Crystal  Space group  Case  Functional  Remark  Result
zincblende GaP  F-43m  silicon substituting for gallium neighboring a gallium vacancy, charge +1, spin 3/2, about Cs symmetry, nucleus: P with 3 Ga at 2.35 to 2.36 Å, with the most spin  PBEsol on HSE06 geometries  the ground state is unsure; not a gapped ground state in this method; the isotropic part lacks core polarization; in a test radical the isotropic part was over 25% off the all-electron value  ³¹P Fermi contact hyperfine constant 86.6 MHz; anisotropic part of the ³¹P hyperfine tensor, (A∥ − a_iso)/2 53.4 MHz
surface reaction CH3CH2OH(ads) → CH3CH2O(ads) + H(ads) on Ir(111) precovered with 1.9 ethylcyclopentadienyl groups per nm²  -  1.61 nm² cell  r2SCAN+rVV10//rev-vdW-DF2  the same calculation in rev-vdW-DF2 missed its lab check on clean surfaces' barriers; any barrier to entering the layer is left out  saddle-point energy with respect to the gaseous reactant -0.08 eV
orthorhombic CaAg2  Imma  -  r2SCAN  not checked against measurements  Ca s-state weight in the summed PDOS at EF 26 %; Ca p-orbital share of the PDOS at EF 6 %; Ca-d fraction of the projected DOS at the Fermi energy 13 %; Ag s-state weight in the summed PDOS at EF 28 %; Ag p-orbital share of the PDOS at EF 22 %; Ag-d fraction of the projected DOS at the Fermi energy 6 %
RhAl  Pm-3m  Co on Rh's site, rich limits set by the pure elements or spontaneous vacancies, ignoring other compounds  r2SCAN  not checked against measurements  dissolution energy of Co from bulk Co (Rh-rich) 1.10 eV; dissolution energy of Co from bulk Co (Al-rich) -0.68 eV